Simulation summary

CdPb2Se2Te (space group Immm), neutral selenium-on-cadmium antisite (Se(Cd)), 30-atom cell, from the pure elements by PET-MAD-S 1.6 (machine-learned potential) -> defect formation energy 2.25 eV
La8AsTe4S3 (space group R-3m), neutral vacant lanthanum site (Va(La)) (next to 3 S and 3 Te), 32-atom cell, from the pure elements by rev-vdW-DF2 (remark: doubtful: it includes the strain energy of another functional's geometry) -> defect formation energy 2.46 eV
Pd2NiSe4 (space group Imma), neutral Ni-on-Se antisite (next to 2 Ni and 2 Pd), 28-atom cell, from the pure elements by HSE06 (remark: doubtful: it includes the strain energy of another functional's geometry) -> defect formation energy 1.92 eV
ordered InTe0.5Se0.5 (space group R-3m), neutral tellurium-on-indium antisite (Te(In)), 28-atom cell, from the pure elements by r2SCAN -> defect formation energy 1.18 eV
Y8C3N (space group R-3m), neutral N-on-C antisite, 24-atom cell, from the pure elements by MACE-MPA-0 (machine-learned potential) -> defect formation energy -2.36 eV
Li9NS3 (space group Pm-3m), neutral vacant lithium site (Va(Li)) (8-fold site), 52-atom cell, from the pure elements by LDA (remark: doubtful: it includes the strain energy of another functional's geometry) -> defect formation energy 1.99 eV
Ba2Pt8As (space group Cm), neutral Pt vacancy (next to 1 As and 7 Pt), 33-atom cell, from the pure elements by PBEsol -> defect formation energy 1.85 eV
PtFe2 (space group Pnma), neutral boron interstitial defect (B(i)), 24-atom cell, Fe-rich by r²SCAN+rVV10 (remark: doubtful: it includes the strain energy of another functional's geometry) -> defect formation energy 0.79 eV
GaF3 (space group R-3c), neutral hydrogen interstitial defect (H(i)), 32-atom cell, F-rich by SevenNet-l3i5 (machine-learned potential) -> defect formation energy 1.34 eV
ordered NbS0.5Se0.5Te (space group P3m1), neutral vacant selenium site (Va(Se)), 24-atom cell, from the pure elements by MACE-MPA-0 (machine-learned potential) (remark: doubtful: it includes the strain energy of another functional's geometry) -> defect formation energy 2.80 eV
ordered Sr0.25Ca0.75Au (space group P4/mmm), neutral calcium-on-gold antisite (Ca(Au)), 32-atom cell, from the pure elements by PBEsol -> defect formation energy 1.83 eV
Al3Mg9Ba (space group P-1), neutral vacant aluminum site (Va(Al)) (next to 10 Mg), 26-atom cell, from the pure elements by r²SCAN+SOC (remark: doubtful: it includes the strain energy of another functional's geometry) -> defect formation energy 0.88 eV